| Formula | System | Functional | Remark | Result |
|---|---|---|---|---|
| monoclinic HfO2(-111) hydroxylated to 2.3 bridged and 2.3 terminal OH groups/nm² | C atom (in C8H8O2Ru; bonded to 2 H and 2 C; one of 2 alike) of the adsorbed product of the step Ru(chd)(CO)3 → Ru(chd)(CO)2* + CO (chd = 1,3-cyclohexadiene), surface concentration Γ = 0.76 nm⁻² | PBEsol ΔSCF on r2SCAN+rVV10 geometries | not checked against measurements; the product may have lower forms | core-level C 1s binding-energy shift (relative to C bonded to 2 H and 2 C in gaseous Ru(chd)(CO)3) -0.91 eV |
| hydroxylated monoclinic ZrO2(-111) surface (4.5 bridging OH/nm²) | C atom (bonded to O and 2 C, and to O of the surface) of intact adsorbed hexafluoroacetylacetone (enol), surface concentration Γ = 0.75 nm⁻² | HSE06 ΔSCF on r2SCAN+rVV10 geometries | not checked against measurements; at best metastable, as a reacted form is lower; a bond of the surface opens | C 1s core-electron binding energy (CEBE) shift relative to C attached to O and 2 C in hexafluoroacetylacetone vapor, with heavy neighbors 1.31, 1.36 and 1.52 Å away -0.80 eV |
| model 2 of the polar SiO2/4H-SiC interfaces | C atom (bonded to 1 C at 1.69 Å and 4 Si at 1.78 to 1.88 Å; 1.7 Å from the defect's centre; 1.7 Å into the 4H-SiC from the interface at the Si face (0001) of 4H-SiC) at a C dangling bond (backed by three Si, a C adatom over a second-layer C) (charge +1; at the interface at the Si face (0001) of 4H-SiC) in a stack | HSE06 ΔSCF | atoms' shifts narrowly missed their lab check; one small model of the interface | C 1s XPS peak shift toward higher binding energy relative to the mean line inside defect-free 4H-SiC 0.83 eV |
| α-cristobalite SiO2(101) with 4.9 single silanols per nm² | C atom (in a molecule with no bond to the surface; bonded to 2 H, O and C) of intact adsorbed SiMe3(OEt), coverage 0.61 per nm² | PBEsol ΔSCF on r2SCAN+rVV10 geometries | not checked against measurements | core-level C 1s binding-energy shift (relative to C bonded to 2 H, O and C in gaseous SiMe3(OEt)) 0.00 eV |
| (110) surface of molybdenum with a 2×1 superstructure of oxygen in threefold hollows at half-monolayer coverage | C atom (bonded to 2 H and 2 C) of intact adsorbed EtCOOH, surface concentration Γ = 0.89 nm⁻² | PBEsol ΔSCF on r2SCAN+rVV10 geometries | not checked against measurements | core-level C 1s binding-energy shift (relative to C bonded to 2 H and 2 C in gaseous EtCOOH, after adding the adsorbate-free surface's work function) -0.55 eV |
| Si(100)-(2×1):H with H–Si–Si–H dimers | C atom (in C11H21O2; bonded to H and 2 C) of reacted 2,2,6,6-tetramethyl-3,5-heptanedione (enol) (turned into C11H21O2 (with H from the slab, on Si)), surface concentration Γ = 0.42 nm⁻² | r2SCAN ΔSCF on r2SCAN+rVV10 geometries | not checked against measurements; other products may be lower | core-level C 1s binding-energy shift (relative to C bonded to H and 2 C in gaseous Hthd) -1.33 eV; initial-state part of the C 1s shift (relative to C bonded to H and 2 C in gaseous Hthd) -0.14 eV; final-state (screening) part of the C 1s shift (relative to C bonded to H and 2 C in gaseous Hthd) -1.19 eV |
| clean AlN(10-10) | C atom (in C2H6N; bonded to 3 H and N; one of 2 alike) of the adsorbed product of the step SiMe3(NMe2) → SiMe3* + NMe2*, surface concentration Γ = 1.08 nm⁻² | r2SCAN ΔSCF on r2SCAN+rVV10 geometries | not checked against measurements; the product may have lower forms | shift in carbon 1s binding energy from its value for C bonded to 3 H and one N in N,N-dimethyltrimethylsilylamine vapour -1.18 eV; initial-state contribution to the C 1s core-level shift relative to C bonded to 3 H and N in gas-phase SiMe3(NMe2) 0.19 eV; ΔBE_FS(C 1s) (final-state term, vs C bonded to 3 H and N in gas-phase Me3SiNMe2) -1.37 eV |
| amorphous Al2O3 with 7.2 OH per nm² | C atom (bonded to H and 2 C; one of 5 alike) of intact adsorbed benzaldehyde, coverage 0.90 per nm² | PBEsol ΔSCF on r2SCAN+rVV10 geometries | not checked against measurements; one small patch, and a learned potential made the glass; the surface is metastable, as it has a lower form; less sure, as electrons probably drifted into a level that the hole pulls down | core-level C 1s binding-energy shift (relative to C bonded to H and 2 C in gaseous benzaldehyde, 1.39 and 1.39 Å from its heavy neighbours) -0.20 eV |
| pristine tungsten (110) substrate | C atom (bonded to 2 O and C, and to W of the surface) of intact adsorbed acetic acid, surface concentration Γ = 0.88 nm⁻² | r2SCAN ΔSCF on r2SCAN+rVV10 geometries | not checked against measurements; at best metastable, as a reacted form is lower | binding-energy shift ΔE_B of the C 1s level from that of C bound to 2 O and one C in gaseous AcOH after addition of the adsorbate-free surface's work function φ -3.85 eV; initial-state contribution to the C 1s core-level shift relative to C bonded to 2 O and C in gas-phase AcOH (work function of the adsorbate-free surface added) 0.10 eV; core-hole screening contribution to the C 1s XPS shift from C coordinated to 2 O and C in AcOH vapor with the pre-adsorption surface work function added -3.95 eV |
| clean MgO(100) | C atom (bonded to 2 C and N) of intact adsorbed aniline, surface concentration Γ = 0.71 nm⁻² | PBEsol ΔSCF on r2SCAN+rVV10 geometries | not checked against measurements | C 1s core-level shift (CLS) referenced to C bonded to N and 2 C atoms in gas-phase PhNH2 -0.38 eV |
| β-Si3N4(0001) surface with 6.0 NH2 and 6.0 NH groups per nm² | C atom (in C4H10Ga; bonded to 2 H, C and Ga; one of 2 alike) of the adsorbed product of the step N-H* + GaEt3 → N-GaEt2* + C2H6, surface concentration Γ = 0.67 nm⁻² | PBEsol ΔSCF on r2SCAN+rVV10 geometries | not checked against measurements; the product may have lower forms | core-level C 1s binding-energy shift (relative to C bonded to 2 H, C and Ga in gaseous GaEt3) -2.23 eV |
| pristine cobalt (0001) substrate | C atom (in C8H10O2Ru; bonded to O and Ru, and to 3 Co of the surface; one of 2 alike) of the adsorbed product of the step Ru(dmbd)(CO)3 → Ru(dmbd)(CO)2* + CO* (dmbd = 2,3-dimethylbutadiene), surface concentration Γ = 1.19 nm⁻² | RPBE ΔSCF on r2SCAN+rVV10 geometries | not checked against measurements; the product may have lower forms | chemical shift ΔE_b of the C 1s photoelectron line, aligned to vacuum by adding the pre-adsorption work function and referred to C attached to O and Ru in gas-phase Ru(dmbd)(CO)3 -2.62 eV |
| 4H-SiC | missing carbon atom paired with a missing carbon atom (VC–VC), 4H polytype, charge -2, on the C site with 4 Si at 1.89 Å, atom: C with 4 Si at 1.85 to 2.25 Å, 3.0 Å from the defect | r2SCAN ΔSCF | such values missed their lab check | C 1s XPS chemical shift vs. the equivalent site in the defect-free crystal -1.25 eV; C 1s core-level shift with respect to the site-averaged pristine bulk value -1.27 eV; initial-state C 1s binding-energy shift with respect to the corresponding site in the pristine crystal -0.82 eV; core-hole screening component of the carbon 1s XPS chemical shift vs. the same crystallographic site in the defect-free crystal -0.43 eV |
| Ir(111) with one fcc-bound O atom per four top-layer Ir atoms (2×2 periodicity) | C atom (bonded to 3 H and Pt; 4.3 Å above the adsorbate-free surface's top heavy atom; one of 2 alike) of intact adsorbed Pt(MeCp)Me3, surface concentration Γ = 0.98 nm⁻² | RPBE ΔSCF on r2SCAN+rVV10 geometries | not checked against measurements; a charge-transfer final state, so the main line may lie higher | C 1s binding energy shift relative to C bonded to 3 H and Pt in gas-phase MeCpPtMe3, with the work function of the adsorbate-free surface added 0.30 eV |
| (2×2)-O_hcp/Ru(0001) at θ_O = 0.25 | C atom (bonded to 2 H, C and Ga; one of 3 alike) of intact adsorbed GaEt3, surface concentration Γ = 0.99 nm⁻² | RPBE ΔSCF on r2SCAN+rVV10 geometries | not checked against measurements; at best metastable, as a reacted form is lower | core-level C 1s binding-energy shift (relative to C bonded to 2 H, C and Ga in gaseous GaEt3, after adding the adsorbate-free surface's work function) -1.16 eV |
| pristine am-InGaZnO4 surface | C atom (bonded to H, O and 2 C) of intact adsorbed iPrOH, surface concentration Γ = 0.86 nm⁻² | HSE06 ΔSCF on r2SCAN+rVV10 geometries | not checked against measurements; one small patch, and a learned potential made the glass | core-level C 1s binding-energy shift (relative to C bonded to H, O and 2 C in gaseous iPrOH) 0.43 eV |
| adsorbate-free CoSi2(111) cut to expose an intact Si-Co-Si sandwich layer | C atom (bonded to 3 H and N; C-N 1.49 Å; one of 8 alike) of intact adsorbed Ta(NMe2)5, surface concentration Γ = 0.91 nm⁻² | RPBE ΔSCF on r2SCAN+rVV10 geometries | not checked against measurements; at best metastable, as a reacted form is lower | C 1s binding energy shift relative to C bonded to 3 H and N in gas-phase Ta(NMe2)5, with the work function of the adsorbate-free surface added -0.21 eV |
| clean NiAl(110) | C atom (bonded to 3 H and C; one of 4 alike) of intact adsorbed Si(OEt)4, surface concentration Γ = 1.08 nm⁻² | r2SCAN ΔSCF on r2SCAN+rVV10 geometries | not checked against measurements; partly dissociated, with a bond stretched by over 18%; the hole is probably overscreened in this small cell | core-level C 1s binding-energy shift (relative to C bonded to 3 H and C in gaseous Si(OEt)4, after adding the adsorbate-free surface's work function) -0.56 eV; final-state (screening) part of the C 1s shift (relative to C bonded to 3 H and C in gaseous Si(OEt)4, after adding the adsorbate-free surface's work function) -1.79 eV |
| clean TiN(100) | C atom (bonded to 2 H, C and Al; one of 2 alike) of intact adsorbed AlEt3, surface concentration Γ = 0.86 nm⁻² | PBEsol ΔSCF on r2SCAN+rVV10 geometries | not checked against measurements; the hole is probably overscreened in this small cell | core-level C 1s binding-energy shift (relative to C bonded to 2 H, C and Al in gaseous AlEt3, after adding the adsorbate-free surface's work function) -2.07 eV |
| clean RuAl(110) | C atom (bonded to 3 F and C) of intact adsorbed CF3COOH, surface concentration Γ = 1.00 nm⁻² | r2SCAN ΔSCF on r2SCAN+rVV10 geometries | not checked against measurements | binding-energy shift ΔE_B of the C 1s level from that of C bound to 3 F and one C in gaseous CF3COOH after addition of the adsorbate-free surface's work function φ -2.65 eV; initial-state contribution to the C 1s core-level shift relative to C bonded to 3 F and C in gas-phase CF3COOH (work function of the adsorbate-free surface added) -0.25 eV; core-hole screening contribution to the C 1s XPS shift from C coordinated to 3 F and C in CF3COOH vapor with the pre-adsorption surface work function added -2.40 eV |